Calculated properties

Compound & Symmetry & Theory & Calculated E$_{gap}$ [eV] & measured \\
\hline
SiSe$_{2}$ & #14 & r²SCAN+rVV10 & 2.64 & SiSe2 (phase not stated): band gap 2.4 eV \\